Calculated properties

At the r²SCAN+rVV10 level, KMg<sub>2</sub>BiSe (011) (P2<sub>1</sub>/c) (remark: may be polar) shows an E<sub>surf</sub> of 0.53 J/m2.
At the DFT-r2SCAN level, zirconium silicon selenide (P4/nmm) shows a principal plasma energy ratio ħω_p,mid/ħω_p,max of 1, a planar-surface α<sub>s</sub> of 54 %, a T<sub>vis</sub> (daylight, 10 nm thick film) of 31 %, a −ε′/ε″ (633 nm) of 0.00, a 633 nm reflectivity of 42 % and a polarization-dependent reflectance difference (633 nm) of 0 points.
At the DFT-r2SCAN level, Li<sub>3</sub>AuZnAlAs<sub>3</sub> (310) (C222<sub>1</sub>) shows an E<sub>surf</sub> of 0.55 J/m2.
At the DFT-r2SCAN level, Cs<sub>2</sub>Li<sub>2</sub>HfO<sub>4</sub> (Cmce) shows a BTE-calculated LTC along the a axis at 300 K using r2SCAN of 0.81 W/(m·K), a r2SCAN lattice thermal conductivity κ<sub>L</sub> in the b direction at 300 K from the phonon Boltzmann equation of 0.59 W/(m·K), a c-axis phonon thermal conductivity κ<sub>ph</sub> at T = 300 K (Boltzmann transport equation, r²SCAN meta-GGA) of 0.61 W/(m·K), a Λ<sub>50</sub> at 300 K (phonon BTE, r2SCAN) of 1.3 nm, an isotopically pure average lattice thermal conductivity at 300 K (r2SCAN, BTE) of 0.68 W/(m·K) and a 4-phonon to total scattering rate ratio for heat-carrying modes (phonon BTE, r2SCAN, 300 K) of 23.0 %.
According to DFT-r2SCAN, Sc<sub>7</sub>ZrO<sub>4</sub> (R3m) has a V/N of 15.6 Å^3/atom.
At the DFT-r2SCAN level, FeNiPd2 (P4/mmm) shows a V/N of 13.3 Å^3/atom.
At the DFT-r2SCAN level, GaSeCl (Pnnm) shows a heat of formation of -1.02 eV per atom.
According to DFT-HSE06, Rb<sub>2</sub>In<sub>2</sub>TeS<sub>3</sub> (C2/c) has a calculated minimum vertical gap between the valence and conduction bands of 2.67 eV.